DFT results

With DFT (LDA), we obtain for an antiparallel bilayer of WGe2N4 in AbBcBbA BaAcAaB stacking (sites lettered from the bottom, anions in capitals) (remark: not checked against measurements) a vertical separation between the closest atomic planes of neighboring layers of 2.728 Å, an interlayer shear frequency ωS in the rigid-layer model of 20.3 cm⁻¹ and a LB mode frequency (rigid-layer approximation) of 25.6 cm⁻¹.

With r2SCAN+rVV10, we obtain for two GaSe-type Ga2SSe layers, Se-Ga-Ga-S (from the bottom) on S-Ga-Ga-Se (from the bottom), AbbA BccB stacked (sites lettered from the bottom, anions in capitals) (remark: not checked against measurements) a vertical separation between the closest atomic planes of neighboring layers of 3.341 Å, a ΔV (top vacuum − bottom vacuum) of -17.1 mV, an interlayer shear frequency ωS in the rigid-layer model of 13.4 cm⁻¹, a LB mode frequency (rigid-layer approximation) of 26.2 cm⁻¹, a mean on-site electrostatic potential of the top layer with respect to that of the bottom layer of -17.2 mV and an areal density of electrons transferred from the bottom to the top layer of 0.57 ×10¹² cm⁻².

With optB86b-vdW, we obtain for an antiparallel bilayer of CdI2-type ZnBr2 on SnSe2 in AbC AcB stacking (sites lettered from the bottom, anions in capitals, strained to a common lattice) (remark: not checked against measurements; sensitive to the choice of valence shells) a vertical separation between the closest atomic planes of neighboring layers of 3.182 Å.

Calculations on bilayer Al2Te3 in the α-In2Se3 structure with oppositely polarized layers (tetrahedral sides inward, AcBbA BcCaB stacking) (sites lettered from the bottom, anions in capitals) with DFT (LDA) (remark: not checked against measurements) yield a vertical separation between the closest atomic planes of neighboring layers of 3.367 Å, a ΔV (top vacuum − bottom vacuum) of -16.9 mV, an interlayer shear frequency ωS in the rigid-layer model of 12.3 cm⁻¹, a LB mode frequency (rigid-layer approximation) of 21.2 cm⁻¹ and a mean on-site electrostatic potential of the top layer with respect to that of the bottom layer of -23.5 mV.

With optB86b-vdW, we obtain for a bilayer of PtSSe (Se-Pt-S from the bottom) on H-MoTe2 in AbA BcA stacking (sites lettered from the bottom, anions in capitals, strained to a common lattice) (remark: not checked against measurements; sensitive to the choice of valence shells) a vertical separation between the closest atomic planes of neighboring layers of 3.187 Å.

With rev-vdW-DF2, we obtain for a vertically stacked bilayer of SnSSe over ZrSe2 (SnSSe ordered Se-Sn-S from below) in AbC AbC stacking (sites lettered from the bottom, anions in capitals, strained to a common lattice) (remark: not checked against measurements; sensitive to the choice of valence shells) a vertical separation between the closest atomic planes of neighboring layers of 2.986 Å.

Calculations on a bilayer of BiTeBr (Br-Bi-Te from the bottom) on BiTeBr (Te-Bi-Br from the bottom) in AbC AbC stacking (sites lettered from the bottom, anions in capitals) with DFT (LDA) (remark: not checked against measurements) yield a vertical separation between the closest atomic planes of neighboring layers of 2.756 Å, an interlayer shear frequency ωS in the rigid-layer model of 13.5 cm⁻¹ and a LB mode frequency (rigid-layer approximation) of 23.6 cm⁻¹.

Calculations on a bilayer of H-MoSTe (S-Mo-Te from the bottom) on H-MoSTe (Te-Mo-S from the bottom) in AbA BcB stacking (sites lettered from the bottom, anions in capitals) with rev-vdW-DF2 (remark: not checked against measurements; sensitive to the choice of valence shells) yield a vertical separation between the closest atomic planes of neighboring layers of 2.913 Å.

With optB86b-vdW, we obtain for a bilayer of GaSe-type GaInTe2 (Te-Ga-In-Te from the bottom) on GaSe-type GaInTe2 (Te-In-Ga-Te from the bottom) in AbbA BaaB stacking (sites lettered from the bottom, anions in capitals) (remark: not checked against measurements; sensitive to the choice of valence shells) a vertical separation between the closest atomic planes of neighboring layers of 3.398 Å.

With DFT (LDA), we obtain for AbA BcB-stacked Janus bilayer WSSe (Se-W-S/S-W-Se) (at -2% biaxial strain, sites lettered from the bottom, anions in capitals) (remark: not checked against measurements) a vertical separation between the closest atomic planes of neighboring layers of 2.920 Å, a ΔV (top vacuum − bottom vacuum) of -87.6 mV, an interlayer shear frequency ωS in the rigid-layer model of 18.2 cm⁻¹, a LB mode frequency (rigid-layer approximation) of 27.6 cm⁻¹, a K-point splitting of the top two valence bands of 94 meV and a mean on-site electrostatic potential of the top layer with respect to that of the bottom layer of -85.3 mV.

Calculations on ZrSSe(S-Zr-Se)/GaSe in AbbA BaC stacking, ZrSSe on top and its atoms listed from the bottom (sites lettered from the bottom, anions in capitals, strained to a common lattice) with rev-vdW-DF2 (remark: not checked against measurements; sensitive to the choice of valence shells) yield a vertical separation between the closest atomic planes of neighboring layers of 3.138 Å.

Calculations on a bilayer of H-WSeTe (Te-W-Se from the bottom) on H-WSeTe (Se-W-Te from the bottom) in AbA BcB stacking (sites lettered from the bottom, anions in capitals) with optB86b-vdW (remark: not checked against measurements; sensitive to the choice of valence shells) yield a vertical separation between the closest atomic planes of neighboring layers of 3.566 Å.